Relaxed structures from a DFT study of these cases:
- Sn on Ga's site with added H near the interface of amorphous SiO2 on β-Ga2O3(-201)
- Sn on Ga's site near the interface of amorphous SiO2 on β-Ga2O3(-201)

They can include metastable forms and reference structures, such as a clean host or a free molecule. Learned potentials proposed many of the starting structures, and made any amorphous part.

A periodic cell (Ga59O156Si33Sn, net moment 1 μB), relaxed in HSE06:
249
Lattice="10.5862 0 0 0.3246 10.5813 0 0 0 27.0751" pbc="T T T"
Ga 4.106 6.838 0.302
Ga 7.996 0.6 0.366
Ga 10.263 2.9 0.652
Ga 1.759 4.769 0.683
O 9.779 1.12 0.83
O 3.511 5.17 0.827
O 5.825 7.183 0.903
O 8.049 9.406 0.89
O 8.976 6.546 1.047
O 1.429 3.034 1.104
O 2.071 0.328 1.208
Ga 6.381 8.845 1.322
O 10.764 8.892 1.257
O 6.942 1.648 1.398
O 3.039 8.004 1.374
O 4.118 2.385 1.475
O 6.295 4.483 1.461
O 5.139 10.115 1.521
O 9.07 3.872 1.576
O 0.833 5.987 1.676
Ga 4.559 4.094 2.207
Ga 0.151 0.085 2.271
Ga 5.319 1.219 2.328
Ga 7.441 3.24 2.294
Ga 6.581 6.11 2.328
Ga 9.036 8.467 2.268
Ga 2.476 2.103 2.398
Ga 1.486 7.55 2.418
Ga 3.527 9.614 2.409
Ga 9.692 5.472 2.534
O 7.202 8.01 2.966
O 9.525 10.062 3.249
O 0.786 1.535 3.292
O 1.709 9.315 3.318
O 5.785 2.877 3.45
O 2.976 3.69 3.382
O 7.955 5.332 3.448
O 5.074 5.687 3.375
O 10.04 7.293 3.41
O 3.481 0.749 3.45
O 6.366 0.107 3.629
O 8.533 2.283 3.645
O 10.718 4.388 3.73
O 4.538 8.544 3.669
O 2.318 6.537 3.781
Ga 8.034 0.611 4.158
Ga 10.229 2.687 4.19
Ga 1.845 4.821 4.229
Ga 6.195 9.053 4.248
Ga 4.042 6.879 4.252
Ga 1.548 9.414 5.213
Ga 3.414 0.935 5.293
Ga 5.602 3.075 5.257
Ga 7.784 5.218 5.288
Ga 9.944 7.315 5.276
O 3.219 9.838 5.838
O 5.095 1.405 5.867
O 7.287 3.549 5.865
O 9.465 5.652 5.901
O 1.034 7.767 5.853
O 0.066 0.029 6.007
O 7.897 0.712 6.036
O 6.599 6.402 6.041
O 8.741 8.496 6.01
O 2.267 2.134 6.084
O 10.104 2.804 6.062
O 4.446 4.242 6.08
O 1.689 4.908 6.093
O 3.855 7.022 6.095
O 6.023 9.16 6.073
Ga 9.402 10.039 7.02
Ga 6.096 0.36 7.103
Ga 0.708 1.549 7.074
Ga 8.31 2.444 7.059
Ga 2.904 3.658 7.112
Ga 10.525 4.532 7.089
Ga 5.056 5.779 7.083
Ga 2.093 6.662 7.071
Ga 7.205 7.922 7.093
Ga 4.236 8.803 7.096
O 9.508 1.21 8.075
O 3.28 5.409 8.111
O 0.548 6.073 8.123
O 5.441 7.548 8.073
O 2.695 8.194 8.109
O 7.617 9.687 8.064
O 4.862 10.35 8.119
O 6.782 1.865 8.173
O 1.11 3.31 8.154
O 8.966 3.936 8.154
O 1.706 0.487 8.334
O 6.088 4.716 8.332
O 10.415 8.959 8.261
O 3.921 2.612 8.393
O 8.231 6.832 8.353
Ga 9.954 7.277 8.792
Ga 7.78 5.121 8.861
Ga 1.524 9.388 8.854
Ga 3.382 0.941 8.977
Ga 5.604 3.051 8.972
Ga 9.349 1.352 9.917
Ga 5.196 7.701 9.902
Ga 7.401 9.918 9.902
Ga 0.945 3.426 10.023
Ga 3.125 5.518 9.955
O 6.908 8.194 10.385
O 9.134 10.264 10.417
O 4.809 5.993 10.473
O 0.405 1.781 10.601
O 2.614 3.891 10.631
O 9.842 7.314 10.682
O 4.163 8.941 10.693
O 1.318 9.417 10.698
O 5.959 0.403 10.844
O 3.141 1.154 10.8
O 5.607 3.246 10.841
O 7.669 5.161 10.776
O 2.046 6.775 10.772
O 10.358 4.582 10.964
O 8.309 2.278 11.3
Sn 7.965 7.047 11.594
Ga 10.243 9.22 11.61
Ga 0.552 6.163 11.696
Ga 2.692 8.383 11.748
Ga 5.664 4.903 11.81
Ga 1.49 0.716 11.916
Ga 6.404 1.861 12.013
Ga 3.518 2.797 12.025
Ga 8.783 4.078 11.996
Ga 4.653 10.471 11.961
O 8.659 8.717 12.501
O 6.295 6.465 12.64
O 10.387 0.175 12.661
O 2.934 10.01 12.699
O 4.741 1.596 12.808
Ga 9.113 1.398 12.943
O 4.167 4.418 12.863
O 0.656 7.842 12.851
O 1.919 2.307 12.954
O 8.935 5.929 13.032
O 3.618 7.29 13.031
O 1.413 5.151 13.051
O 6.957 3.693 13.21
O 5.698 9.371 13.188
O 7.468 0.758 13.39
O 9.681 3.088 13.383
Ga 3.078 5.686 13.628
Ga 7.458 9.544 13.605
Ga 5.329 7.661 13.74
Ga 0.835 3.531 13.767
Si 8.397 6.558 14.513
O 7.372 7.831 14.522
Si 0.534 7.875 14.484
Si 6.961 3.856 14.862
O 0.84 9.374 14.961
O 1.641 6.853 15.08
O 9.76 7.224 15.103
O 7.763 5.243 15.233
O 4.816 7.249 15.426
O 5.471 3.96 15.525
O 0.732 4.187 15.476
O 7.633 2.546 15.556
O 9.238 0.386 15.654
O 3.128 5.158 15.68
Si 1.489 5.493 15.977
Si 0.469 10.432 16.117
O 1.129 1.133 16.319
Si 8.086 1.265 16.42
Si 4.157 4.088 16.433
O 3.205 2.792 16.451
Si 4.842 8.036 16.79
O 6.837 0.351 16.912
O 3.894 9.373 16.861
O 6.369 8.486 17.162
Si 2.095 1.999 17.319
O 0.935 5.94 17.397
O 0.503 9.538 17.448
O 8.881 1.72 17.737
O 4.47 4.572 17.95
O 4.242 7.141 18.016
Si 6.733 9.797 18.023
O 3.006 1.054 18.231
O 8.078 4.143 18.201
Si 3.794 10.111 18.311
O 1.27 2.94 18.35
O 9.127 6.422 18.722
Si 4.86 5.902 18.828
O 6.46 6.123 18.824
Si 10.746 6.271 18.779
O 5.346 10.13 18.845
Si 8.424 2.73 18.889
Si 0.982 9.202 18.954
O 7.976 9.532 19.033
Si 7.885 5.462 19.12
O 2.569 9.441 19.157
O 0.738 7.657 19.317
O 7.055 2.203 19.582
Si 0.599 3.445 19.746
O 0.524 5.056 19.757
O 10.537 10.097 19.838
O 9.692 2.836 19.877
O 4.294 5.882 20.339
Si 8.993 9.798 20.276
O 7.88 4.97 20.657
O 8.102 0.456 21.117
Si 6.936 1.554 21.072
O 1.387 3.059 21.073
O 5.491 0.873 21.298
O 9.094 8.556 21.308
O 3.318 10.281 21.722
Si 4.385 5.583 21.947
Si 7.289 4.347 22.037
O 7.319 2.731 22.102
Si 4.13 0.819 22.168
O 3.538 2.3 22.155
O 5.726 4.713 22.176
Si 2.334 3.335 22.346
O 3.024 4.794 22.35
O 0.883 8.794 22.527
Si 9.824 8.654 22.76
Si 2.162 9.781 22.811
O 4.516 6.873 22.914
O 8.262 4.917 23.179
O 1.19 0.592 23.276
O 9.279 9.999 23.493
O 9.327 7.339 23.559
O 4.531 0.527 23.702
O 1.476 3.092 23.721
O 3.056 9.191 24.012
Si 8.272 6.225 24.129
O 6.739 6.657 24.236
Si 0.926 1.713 24.383
Si 5.226 7.186 24.372
O 5.524 8.77 24.622
Si 4.394 9.891 24.639
O 9.935 1.594 24.726
Si 9 0.243 24.881
O 7.685 0.73 25.644
O 8.716 5.808 25.604
O 4.297 6.683 25.573
O 1.68 1.409 25.795
O 9.924 9.701 25.902
O 4.078 10.45 26.122
O 0.228 7.231 26.295
O 1.796 9.368 26.318
Si 2.256 0.155 26.66
O 10.707 4.636 26.705
Si 0.366 8.778 26.686
Si 9.79 6.041 26.765

A periodic cell (Ga59HO156Si33Sn, charge +2), relaxed in r2SCAN:
250
Lattice="10.5862 0 0 0.3246 10.5813 0 0 0 27.0751" pbc="T T T"
Ga 4.105 6.822 0.29
Ga 8.007 0.59 0.36
Ga 10.278 2.885 0.611
Ga 1.769 4.76 0.674
O 9.79 1.107 0.847
O 3.518 5.163 0.87
O 5.828 7.165 0.899
O 8.066 9.393 0.897
O 1.425 3.038 1.147
O 8.986 6.538 1.055
O 2.075 0.336 1.227
Ga 6.388 8.833 1.273
O 10.776 8.882 1.267
O 6.965 1.63 1.422
O 3.048 7.992 1.385
O 4.128 2.38 1.479
O 6.308 4.475 1.464
O 5.153 10.106 1.517
O 9.096 3.845 1.582
O 0.853 5.959 1.707
Ga 4.569 4.088 2.21
Ga 0.16 0.08 2.269
Ga 5.332 1.21 2.32
Ga 7.461 3.234 2.291
Ga 6.597 6.107 2.323
Ga 9.046 8.449 2.261
Ga 2.485 2.092 2.402
Ga 1.483 7.548 2.409
Ga 3.531 9.61 2.387
Ga 9.713 5.448 2.52
O 7.207 7.994 2.972
O 0.806 1.507 3.337
O 1.717 9.31 3.329
O 9.539 10.044 3.274
O 3 3.665 3.424
O 7.977 5.307 3.444
O 5.097 5.676 3.399
O 10.054 7.281 3.422
O 3.502 0.741 3.456
O 5.801 2.87 3.456
O 6.361 0.118 3.66
O 8.532 2.29 3.685
O 4.521 8.559 3.69
O 10.709 4.391 3.776
O 2.302 6.55 3.809
Ga 8.043 0.603 4.15
Ga 10.243 2.675 4.187
Ga 1.853 4.816 4.214
Ga 4.039 6.878 4.223
Ga 6.196 9.045 4.221
Ga 5.621 3.059 5.25
Ga 1.555 9.417 5.202
Ga 3.425 0.941 5.281
Ga 7.814 5.193 5.267
Ga 9.973 7.304 5.272
O 5.093 1.41 5.914
O 7.291 3.549 5.908
O 9.469 5.66 5.948
O 1.043 7.784 5.904
O 3.213 9.857 5.873
O 0.082 0.023 6.037
O 6.633 6.393 6.015
O 8.775 8.493 6.028
O 7.903 0.706 6.055
O 2.28 2.133 6.098
O 10.112 2.797 6.079
O 4.459 4.228 6.077
O 1.701 4.909 6.1
O 3.864 7.023 6.087
O 6.035 9.16 6.066
Ga 5.085 5.76 7.019
Ga 9.419 10.039 7.032
Ga 6.117 0.347 7.097
Ga 0.725 1.547 7.078
Ga 8.331 2.432 7.061
Ga 2.917 3.658 7.104
Ga 10.548 4.524 7.079
Ga 2.12 6.656 7.068
Ga 7.242 7.913 7.052
Ga 4.253 8.804 7.061
O 5.479 7.52 8.001
O 9.517 1.202 8.098
O 3.299 5.409 8.112
O 7.618 9.673 8.077
O 6.806 1.849 8.224
O 1.123 3.306 8.159
O 8.999 3.911 8.194
O 0.578 6.058 8.156
O 2.755 8.183 8.162
O 4.893 10.314 8.178
O 6.106 4.731 8.326
O 10.425 8.966 8.296
O 1.726 0.498 8.361
O 3.931 2.624 8.411
O 8.235 6.839 8.379
Ga 7.808 5.11 8.845
Ga 9.973 7.269 8.781
Ga 1.547 9.386 8.835
Ga 3.412 0.951 8.978
Ga 5.619 3.066 8.964
Ga 5.273 7.523 9.775
Ga 9.324 1.349 9.929
Ga 3.098 5.514 9.947
Ga 7.337 9.937 9.897
Ga 0.924 3.427 10.01
O 6.877 8.191 10.395
O 9.082 10.267 10.42
O 4.807 5.916 10.463
O 0.391 1.781 10.591
O 2.59 3.891 10.633
O 9.857 7.327 10.683
O 1.348 9.434 10.7
O 3.167 1.151 10.825
O 5.606 3.251 10.841
O 7.675 5.163 10.766
O 2.034 6.774 10.78
O 4.266 8.714 10.803
O 5.913 0.404 10.905
O 10.342 4.577 10.958
O 8.305 2.283 11.304
Sn 7.979 7.043 11.578
H 4.877 8.605 11.563
Ga 10.226 9.23 11.568
Ga 0.545 6.139 11.707
Ga 5.675 4.89 11.843
Ga 1.471 0.731 11.881
Ga 2.576 8.348 11.856
Ga 6.433 1.906 12.004
Ga 3.49 2.878 12.046
Ga 8.78 4.071 12.005
Ga 4.306 0.092 12.133
O 8.668 8.713 12.499
O 10.382 0.169 12.639
O 6.29 6.486 12.616
O 2.948 10.022 12.688
O 0.716 7.873 12.84
O 4.765 1.73 12.885
O 4.154 4.466 12.879
Ga 9.124 1.379 13.038
O 1.911 2.305 12.95
O 1.421 5.145 13.048
O 8.96 5.942 13.02
O 3.628 7.306 13.062
O 5.672 9.346 13.121
O 6.968 3.728 13.185
O 7.445 0.758 13.379
O 9.683 3.085 13.39
Ga 7.447 9.546 13.578
Ga 3.064 5.718 13.708
Ga 0.84 3.532 13.797
Ga 5.361 7.632 13.81
Si 8.409 6.582 14.508
O 7.347 7.846 14.499
Si 0.558 7.915 14.491
Si 6.96 3.88 14.863
O 0.881 9.413 14.942
O 1.636 6.855 15.071
O 9.755 7.294 15.071
O 7.77 5.27 15.214
O 7.632 2.555 15.514
O 5.467 4 15.5
O 0.7 4.209 15.485
O 4.8 7.207 15.456
O 9.257 0.432 15.567
O 3.11 5.166 15.679
Si 1.471 5.505 16.007
Si 0.479 10.47 16.106
O 1.131 1.174 16.293
Si 8.095 1.274 16.392
O 3.209 2.798 16.406
Si 4.157 4.096 16.434
Si 4.826 8.032 16.815
O 3.883 9.374 16.843
O 6.858 0.333 16.855
O 6.365 8.481 17.136
Si 2.101 2.028 17.311
O 0.912 5.977 17.405
O 0.479 9.57 17.431
O 8.906 1.728 17.695
O 4.45 4.574 17.949
O 4.214 7.144 18.032
Si 6.744 9.796 18
O 3.017 1.078 18.211
O 8.094 4.148 18.175
O 1.286 2.99 18.328
Si 3.792 10.13 18.298
O 9.107 6.443 18.718
Si 4.845 5.903 18.844
O 6.445 6.118 18.792
Si 10.725 6.299 18.805
O 5.353 10.141 18.811
Si 8.443 2.731 18.866
Si 0.968 9.238 18.952
O 7.992 9.534 18.998
Si 7.873 5.463 19.107
O 2.559 9.468 19.136
O 0.719 7.692 19.317
O 7.068 2.189 19.535
Si 0.611 3.462 19.747
O 0.515 5.076 19.769
O 10.526 10.139 19.832
O 9.709 2.831 19.858
Si 8.983 9.805 20.27
O 4.282 5.887 20.351
O 7.86 4.968 20.64
Si 6.908 1.562 21.037
O 8.054 0.442 21.113
O 1.419 3.058 21.058
O 5.438 0.923 21.231
O 9.101 8.553 21.291
O 3.285 10.313 21.723
Si 7.273 4.35 22.029
Si 4.37 5.595 21.967
O 7.303 2.732 22.07
Si 4.123 0.828 22.169
O 5.711 4.723 22.187
O 3.525 2.306 22.263
Si 2.317 3.349 22.371
O 3.003 4.812 22.368
O 0.877 8.802 22.532
Si 9.818 8.656 22.753
Si 2.152 9.793 22.826
O 4.505 6.894 22.929
O 8.255 4.917 23.168
O 1.173 0.59 23.331
O 9.263 10.004 23.484
O 9.316 7.345 23.563
O 4.611 0.46 23.664
O 1.415 3.117 23.725
O 3.064 9.199 24.019
Si 8.261 6.225 24.119
O 6.727 6.652 24.248
Si 0.883 1.74 24.401
Si 5.21 7.169 24.398
O 9.889 1.61 24.747
O 5.498 8.739 24.75
Si 4.404 9.895 24.651
Si 8.977 0.238 24.876
O 8.713 5.804 25.6
O 4.268 6.611 25.576
O 7.654 0.701 25.654
O 1.616 1.459 25.842
O 9.923 9.699 25.902
O 4.064 10.532 26.106
O 0.247 7.225 26.31
O 1.807 9.386 26.335
Si 2.243 0.195 26.658
O 10.717 4.63 26.704
Si 9.79 6.04 26.748
Si 0.375 8.781 26.68

A periodic cell (Ga59HO156Si33Sn, charge +2), relaxed in r2SCAN:
250
Lattice="10.5862 0 0 0.3246 10.5813 0 0 0 27.0751" pbc="T T T"
Ga 4.115 6.816 0.29
Ga 8.014 0.583 0.359
Ga 10.285 2.88 0.612
Ga 1.779 4.752 0.672
O 9.797 1.101 0.844
O 3.528 5.156 0.868
O 5.837 7.157 0.898
O 8.073 9.385 0.893
O 1.433 3.032 1.148
O 8.995 6.533 1.057
O 2.077 0.33 1.227
Ga 6.396 8.825 1.268
O 10.784 8.873 1.263
O 6.973 1.624 1.42
O 3.055 7.985 1.379
O 4.135 2.374 1.475
O 6.32 4.47 1.461
O 5.16 10.097 1.512
O 9.106 3.84 1.585
O 0.861 5.951 1.703
Ga 4.58 4.08 2.207
Ga 0.171 0.072 2.265
Ga 5.338 1.202 2.316
Ga 7.469 3.227 2.291
Ga 6.609 6.1 2.323
Ga 9.057 8.437 2.253
Ga 2.494 2.085 2.401
Ga 1.494 7.537 2.407
Ga 3.539 9.6 2.385
Ga 9.723 5.441 2.523
O 7.219 7.984 2.966
O 0.813 1.501 3.334
O 1.726 9.299 3.323
O 9.548 10.034 3.264
O 3.509 0.731 3.448
O 3.012 3.655 3.426
O 5.111 5.665 3.402
O 10.065 7.271 3.417
O 5.809 2.865 3.451
O 7.986 5.304 3.451
O 6.369 0.108 3.649
O 8.541 2.284 3.682
O 4.533 8.545 3.682
O 0.136 4.386 3.779
O 2.317 6.537 3.804
Ga 8.053 0.594 4.135
Ga 10.252 2.669 4.184
Ga 1.867 4.806 4.218
Ga 4.053 6.866 4.225
Ga 6.208 9.035 4.21
Ga 5.621 3.06 5.244
Ga 1.562 9.401 5.196
Ga 3.427 0.933 5.274
Ga 7.815 5.186 5.274
Ga 9.979 7.285 5.266
O 5.099 1.403 5.893
O 7.294 3.54 5.908
O 1.049 7.766 5.893
O 3.221 9.845 5.856
O 0.085 0.014 6.016
O 7.916 0.689 6.036
O 9.474 5.646 5.954
O 6.636 6.374 6.047
O 8.778 8.465 6.021
O 2.279 2.125 6.088
O 10.117 2.792 6.079
O 4.469 4.224 6.089
O 1.714 4.902 6.105
O 3.875 7.012 6.088
O 6.046 9.144 6.053
Ga 8.342 2.417 7.047
Ga 4.259 8.79 7.046
Ga 9.431 10.018 7.007
Ga 6.126 0.328 7.064
Ga 0.729 1.531 7.069
Ga 2.921 3.646 7.102
Ga 10.552 4.512 7.086
Ga 5.08 5.762 7.054
Ga 2.127 6.646 7.068
Ga 7.239 7.9 7.063
O 5.476 7.532 8.035
O 7.645 9.654 8.047
O 9.529 1.193 8.086
O 3.323 5.403 8.128
O 2.747 8.173 8.136
O 4.901 10.31 8.135
O 6.821 1.821 8.185
O 1.13 3.301 8.161
O 8.992 3.902 8.205
O 0.589 6.043 8.156
O 1.722 0.479 8.343
O 10.435 8.955 8.278
O 3.928 2.595 8.391
O 6.089 4.715 8.352
O 8.24 6.828 8.401
Ga 7.791 5.102 8.841
Ga 9.986 7.261 8.758
Ga 1.556 9.371 8.844
Ga 5.624 3.019 8.907
Ga 3.408 0.916 8.96
Ga 5.176 7.748 9.809
Ga 9.363 1.353 9.917
Ga 7.414 9.913 9.86
Ga 0.959 3.444 10.015
Ga 3.181 5.522 9.966
O 6.888 8.201 10.392
O 9.13 10.27 10.422
O 4.861 6.036 10.527
O 0.405 1.808 10.608
O 2.63 3.902 10.631
O 9.883 7.322 10.666
O 4.175 8.93 10.716
O 1.338 9.436 10.697
O 5.951 0.363 10.81
O 3.145 1.149 10.791
O 5.643 3.186 10.782
O 7.639 5.165 10.796
O 2.095 6.786 10.778
O 10.361 4.607 10.965
O 8.318 2.291 11.292
Sn 8.025 7.072 11.524
Ga 10.263 9.236 11.601
Ga 0.606 6.168 11.692
Ga 5.76 4.75 11.808
Ga 2.692 8.389 11.775
Ga 1.495 0.72 11.899
Ga 6.431 1.799 11.941
H 5.415 6.823 11.945
Ga 3.516 2.8 12.019
Ga 8.803 4.079 11.996
Ga 4.643 10.485 11.95
O 8.67 8.721 12.498
O 6.15 6.591 12.565
O 10.396 0.186 12.654
O 2.938 10.018 12.714
O 4.771 1.614 12.78
O 4.199 4.43 12.822
O 0.674 7.857 12.834
O 1.926 2.31 12.949
Ga 9.139 1.408 12.996
O 1.454 5.153 13.038
O 8.841 5.962 13.024
O 3.666 7.308 13.069
O 6.958 3.792 13.18
O 5.686 9.431 13.226
O 7.47 0.771 13.343
O 9.691 3.111 13.384
Ga 7.465 9.563 13.584
Ga 3.118 5.685 13.66
Ga 0.86 3.54 13.785
Ga 5.275 7.814 13.951
Si 8.38 6.594 14.532
O 7.306 7.837 14.497
Si 0.539 7.92 14.48
Si 6.945 3.895 14.865
O 0.848 9.42 14.936
O 1.623 6.88 15.07
O 9.733 7.297 15.071
O 7.747 5.282 15.245
O 7.621 2.563 15.493
O 5.449 4 15.492
O 0.692 4.227 15.465
O 4.761 7.225 15.541
O 9.23 0.427 15.578
O 3.107 5.172 15.634
Si 1.466 5.525 15.981
Si 0.461 10.477 16.102
O 1.109 1.188 16.288
Si 8.081 1.292 16.393
O 3.183 2.819 16.407
Si 4.138 4.111 16.424
O 6.838 0.368 16.876
Si 4.797 8.063 16.894
O 3.854 9.4 16.888
O 6.34 8.517 17.175
Si 2.071 2.049 17.308
O 0.92 5.973 17.396
O 0.479 9.586 17.433
O 8.903 1.756 17.687
O 4.428 4.607 17.932
Si 6.724 9.839 18.027
O 4.191 7.179 18.11
O 2.987 1.115 18.224
O 8.075 4.156 18.183
O 1.255 3.012 18.321
Si 3.768 10.172 18.333
O 9.102 6.449 18.703
O 6.435 6.128 18.785
Si 10.723 6.308 18.789
O 5.332 10.189 18.836
Si 8.436 2.741 18.871
Si 4.836 5.907 18.863
Si 0.954 9.254 18.956
O 7.971 9.562 19.02
Si 7.864 5.477 19.107
O 2.539 9.505 19.17
O 0.713 7.704 19.301
O 7.069 2.182 19.541
Si 0.599 3.481 19.749
O 0.503 5.095 19.769
O 10.509 10.151 19.834
O 9.698 2.847 19.867
Si 8.974 9.814 20.286
O 4.289 5.853 20.371
O 7.843 4.992 20.644
O 8.053 0.447 21.141
Si 6.913 1.57 21.051
O 1.416 3.08 21.056
O 5.442 0.938 21.247
O 9.101 8.554 21.295
O 3.295 10.317 21.728
Si 7.277 4.361 22.037
Si 4.373 5.587 21.99
O 7.318 2.745 22.072
Si 4.124 0.837 22.179
O 5.714 4.718 22.222
O 3.516 2.312 22.261
Si 2.31 3.356 22.376
O 3.002 4.816 22.395
O 0.887 8.802 22.525
Si 9.829 8.655 22.753
Si 2.159 9.793 22.826
O 4.514 6.898 22.933
O 8.269 4.925 23.168
O 1.176 0.589 23.332
O 9.274 10.001 23.485
O 9.335 7.344 23.567
O 4.609 0.474 23.675
O 1.406 3.117 23.726
O 3.071 9.2 24.02
Si 8.274 6.229 24.123
O 6.742 6.664 24.247
Si 0.883 1.737 24.403
Si 5.223 7.176 24.4
O 5.506 8.747 24.748
Si 4.408 9.899 24.655
O 9.891 1.605 24.751
Si 8.981 0.231 24.878
O 8.72 5.803 25.603
O 4.283 6.612 25.577
O 7.657 0.692 25.654
O 1.62 1.457 25.842
O 9.926 9.69 25.903
O 4.068 10.53 26.111
O 0.258 7.217 26.308
O 1.811 9.383 26.329
Si 2.245 0.192 26.658
O 10.724 4.622 26.703
Si 0.382 8.774 26.677
Si 9.8 6.034 26.751
